Experiment gives SnS2 (CdI2 type, P-3m1) a refractive index of 2.72 (single crystal, at 2100 nm, in the basal plane, 300 K, reflectivity).
Q: What does r²SCAN+D3(BJ) give for 4H-stannic sulfide?
A: The threshold energy for strong absorption (10 per micrometer) is 2.752 eV, the power reflection coefficient at 589 nm is 25.53 %, the real refractive index (589 nm) is 3.042, the extinction coefficient k at 589 nm is 0.025, the real refractive index (193 nm) is 2.499 and the extinction coefficient k at 193 nm is 2.378.

Q: What does PBEsol give for ilmenite zinc tin trioxide?
A: The threshold energy for strong absorption (10 per micrometer) is 3.265 eV, the power reflection coefficient at 589 nm is 16.52 %, the real refractive index (589 nm) is 2.365, the extinction coefficient k at 589 nm is 0.094, the real refractive index (193 nm) is 2.283 and the extinction coefficient k at 193 nm is 0.645.

Task: estimate the r2SCAN result for LiCuPb2Cl6 (R3).
Answer: threshold energy for strong absorption (10 per micrometer) 3.365 eV, power reflection coefficient at 589 nm 13.59 %, real refractive index (589 nm) 2.168, extinction coefficient k at 589 nm 0.000, real refractive index (193 nm) 2.208 and extinction coefficient k at 193 nm 1.612

Task: estimate the DSH result for NaGaAsH (P63mc).
Answer: threshold energy for strong absorption (10 per micrometer) 3.117 eV, power reflection coefficient at 589 nm 22.09 %, real refractive index (589 nm) 2.774, extinction coefficient k at 589 nm 0.000, real refractive index (193 nm) 1.832 and extinction coefficient k at 193 nm 1.839

Task: estimate the B3PW91 result for K2Cu2TiSe4 (C222).
Answer: threshold energy for strong absorption (10 per micrometer) 3.229 eV, power reflection coefficient at 589 nm 18.48 %, real refractive index (589 nm) 2.508, extinction coefficient k at 589 nm 0.000, real refractive index (193 nm) 2.436 and extinction coefficient k at 193 nm 1.274

Task: estimate the HSE06 result for Cu3AgZn2Si2Te8 (C2) (+1% (010) biaxial strain, out-of-plane dimension fixed).
Answer: threshold energy for strong absorption (10 per micrometer) 1.816 eV, power reflection coefficient at 589 nm 32.34 %, real refractive index (589 nm) 3.426, extinction coefficient k at 589 nm 0.815, real refractive index (193 nm) 1.971 and extinction coefficient k at 193 nm 2.247

Experimentally, unstrained SrO (Fm-3m) has a refractive index of 1.87 (average index).
Q: What does DD-r²SCANH give for strontium monoxide (P6_3/mmc) (+1% (11-20) biaxial strain)?
A: The threshold energy for strong absorption (10 per micrometer) is 5.882 eV, the power reflection coefficient at 589 nm is 8.431 %, the real refractive index (589 nm) is 1.818, the extinction coefficient k at 589 nm is 0.000, the real refractive index (193 nm) is 2.191 and the extinction coefficient k at 193 nm is 0.258.

Q: What does HSE06 give for Co2CrGaO6 (R3) (-0.8% (0001) biaxial strain)?
A: The threshold energy for strong absorption (10 per micrometer) is 2.939 eV, the power reflection coefficient at 589 nm is 30.18 %, the real refractive index (589 nm) is 3.438, the extinction coefficient k at 589 nm is 0.000, the real refractive index (193 nm) is 2.022 and the extinction coefficient k at 193 nm is 1.254.

Task: estimate the HSE06 result for wurtzstannite copper zinc silicon selenide.
Answer: threshold energy for strong absorption (10 per micrometer) 3.223 eV, power reflection coefficient at 589 nm 24.64 %, real refractive index (589 nm) 2.970, extinction coefficient k at 589 nm 0.068, real refractive index (193 nm) 2.652 and extinction coefficient k at 193 nm 1.570

Q: What does DD-RSH-CAM give for SrCaSb4O8 (Cm)?
A: The threshold energy for strong absorption (10 per micrometer) is 5.194 eV, the power reflection coefficient at 589 nm is 10.66 %, the real refractive index (589 nm) is 1.970, the extinction coefficient k at 589 nm is 0.000, the real refractive index (193 nm) is 2.325 and the extinction coefficient k at 193 nm is 0.787.

In experiments on CaO (Fm-3m), the refractive index is 1.837 (single crystal, at 589 nm, 298 K).
Task: estimate the r2SCAN result for burnt lime (P6_3mc).
Answer: threshold energy for strong absorption (10 per micrometer) 5.083 eV, power reflection coefficient at 589 nm 8.520 %, real refractive index (589 nm) 1.824, extinction coefficient k at 589 nm 0.000, real refractive index (193 nm) 2.405 and extinction coefficient k at 193 nm 0.931

Measurements on unstrained WO3 (P21/c) find a refractive index of 2.5 (single crystal, 298 K, mean of principal indices, modified Chaulnes method).
Q: What does HSE06 give for tetragonal tungstia (P4/ncc) ([001] axis strained uniaxially by +0.75%)?
A: The threshold energy for strong absorption (10 per micrometer) is 3.010 eV, the real refractive index (589 nm) is 2.680, the real refractive index (193 nm) is 1.753 and the extinction coefficient k at 193 nm is 1.948.

Task: estimate the HSE06 result for Pb2FeH6 (Fm-3m).
Answer: threshold energy for strong absorption (10 per micrometer) 3.460 eV, power reflection coefficient at 589 nm 24.66 %, real refractive index (589 nm) 2.973, extinction coefficient k at 589 nm 0.018, real refractive index (193 nm) 2.464 and extinction coefficient k at 193 nm 2.997

Task: estimate the PBEsol result for CdHfSi2O7 (C2).
Answer: threshold energy for strong absorption (10 per micrometer) 5.071 eV, power reflection coefficient at 589 nm 9.603 %, real refractive index (589 nm) 1.898, extinction coefficient k at 589 nm 0.000 and extinction coefficient k at 193 nm 0.803

Task: estimate the PBEsol0 result for LiAlW2O8 (P-3m1).
Answer: threshold energy for strong absorption (10 per micrometer) 7.054 eV, power reflection coefficient at 589 nm 9.206 %, real refractive index (589 nm) 1.871, extinction coefficient k at 589 nm 0.000, real refractive index (193 nm) 2.354 and extinction coefficient k at 193 nm 0.000

Task: estimate the HSE06+D3 result for Te2O2SeS (Pm) (-2% biaxial strain in the (001) plane).
Answer: threshold energy for strong absorption (10 per micrometer) 3.296 eV, power reflection coefficient at 589 nm 24.39 %, real refractive index (589 nm) 2.952, extinction coefficient k at 589 nm 0.000, real refractive index (193 nm) 1.629 and extinction coefficient k at 193 nm 1.964

In experiments on TeO2 (P41212), the refractive index is 2.26 (at 633 nm).
Q: What does HSE06+D3(BJ) give for tellurium(IV) oxide (P4_2/mbc)?
A: The threshold energy for strong absorption (10 per micrometer) is 4.899 eV, the power reflection coefficient at 589 nm is 12.80 %, the real refractive index (589 nm) is 2.114, the extinction coefficient k at 589 nm is 0.000, the real refractive index (193 nm) is 2.488 and the extinction coefficient k at 193 nm is 1.436.

Task: estimate the r2SCAN result for HgZn5S5Se (P3m1).
Answer: threshold energy for strong absorption (10 per micrometer) 3.344 eV, power reflection coefficient at 589 nm 20.31 %, real refractive index (589 nm) 2.635, extinction coefficient k at 589 nm 0.107, real refractive index (193 nm) 2.407 and extinction coefficient k at 193 nm 1.837

Q: What does evGW0@PBEsol give for BaPb2Te3 (P-3m1) (+1% (0001) biaxial strain)?
A: The threshold energy for strong absorption (10 per micrometer) is 2.257 eV, the power reflection coefficient at 589 nm is 41.09 %, the real refractive index (589 nm) is 4.566, the extinction coefficient k at 589 nm is 0.147, the real refractive index (193 nm) is 0.963 and the extinction coefficient k at 193 nm is 1.169.

Task: estimate the HSE06 result for Ag2MnTeO6 (R3).
Answer: threshold energy for strong absorption (10 per micrometer) 3.008 eV, power reflection coefficient at 589 nm 17.70 %, real refractive index (589 nm) 2.453, extinction coefficient k at 589 nm 0.000, real refractive index (193 nm) 1.915 and extinction coefficient k at 193 nm 1.016

Q: What does evGW0@r²SCAN give for SrPbPCl (Pmm2)?
A: The threshold energy for strong absorption (10 per micrometer) is 2.769 eV, the power reflection coefficient at 589 nm is 20.43 %, the real refractive index (589 nm) is 2.650, the extinction coefficient k at 589 nm is 0.001, the real refractive index (193 nm) is 1.446 and the extinction coefficient k at 193 nm is 1.724.

Q: What does HSE06 give for MgSnSSe (P6_3mc)?
A: The threshold energy for strong absorption (10 per micrometer) is 2.848 eV, the power reflection coefficient at 589 nm is 24.48 %, the real refractive index (589 nm) is 2.959, the extinction coefficient k at 589 nm is 0.000, the real refractive index (193 nm) is 1.629 and the extinction coefficient k at 193 nm is 1.582.

Task: estimate the HSE06 result for pyrite-type GeN2 (-3% axial strain along [111] at fixed cross-section).
Answer: threshold energy for strong absorption (10 per micrometer) 5.477 eV, power reflection coefficient at 589 nm 16.64 %, real refractive index (589 nm) 2.378, extinction coefficient k at 589 nm 0.000, real refractive index (193 nm) 2.934 and extinction coefficient k at 193 nm 0.333

Task: estimate the HSE06 result for silver tetracyanoborate (P-43m) (+0.8% (001) biaxial strain).
Answer: threshold energy for strong absorption (10 per micrometer) 6.124 eV, power reflection coefficient at 589 nm 4.623 %, real refractive index (589 nm) 1.548, extinction coefficient k at 589 nm 0.000, real refractive index (193 nm) 1.891 and extinction coefficient k at 193 nm 0.462